First-principles data

ordered Cs0.5K0.5ClF (I4mm); r2SCAN; electron effective mass in the ab plane 5.5 m₀; effective mass of electrons along the crystallographic c axis 1.4 m₀
FrGd2CuS4 (Cmcm); r²SCAN+rVV10; conduction-band effective mass along a 0.37 m₀; conduction-band effective mass along b 1.2 m₀; effective mass of electrons along the crystallographic c axis 2.0 m₀
TlBiCl4 (C2/c); r²SCAN+rVV10; electron m* at 5° relative to the a axis 1.1 m₀; conduction-band effective mass along b 1.5 m₀; electron effective mass at 5° from the normal to the ab plane 2.7 m₀
RbLiLaBr5 (C2/c); r²SCAN+rVV10; effective mass of electrons along the crystallographic c axis 29 m₀
CaMgCl4 (P2/m); r²SCAN+rVV10; conduction-band effective mass along b 0.44 m₀; electron effective mass in a direction tilted 14 degrees from the c axis 0.63 m₀; conduction-band effective mass 14° off the bc-plane normal 1.0 m₀
B-V2O5 (C2/c); r2SCAN; electron m* at 14° relative to the a axis 0.64 m₀; conduction-band effective mass along b 2.4 m₀; electron effective mass at 14° from the normal to the ab plane 11 m₀
RbNaMgCl4 (P2_1/m); r²SCAN+rVV10; electron effective mass at 5° from the normal to the ab plane 0.42 m₀; electron m* at 5° relative to the a axis 0.43 m₀; conduction-band effective mass along b 0.44 m₀
LiNpSnCl6 (P-31c); r²SCAN+rVV10; electron effective mass in the ab plane 41 m₀; effective mass of electrons along the crystallographic c axis 42 m₀
SbI3Cl8 (P-1); r²SCAN+rVV10; me* (21° from [10−1]) 2.1 m₀; me* (19° from [101]) 2.8 m₀; electron effective mass at 10° from the b axis 4.8 m₀
zinc selenite (Pbca); r2SCAN; conduction-band effective mass along b 1.0 m₀; conduction-band effective mass along a 1.3 m₀; effective mass of electrons along the crystallographic c axis 1.6 m₀
orthorhombic iridium hexafluoride; r²SCAN+rVV10; conduction-band effective mass along a 20 m₀
anti-Ruddlesden-Popper Ba4Sb2O (I4/mmm); r²SCAN+rVV10; electron effective mass in the ab plane 0.19 m₀; effective mass of electrons along the crystallographic c axis 0.84 m₀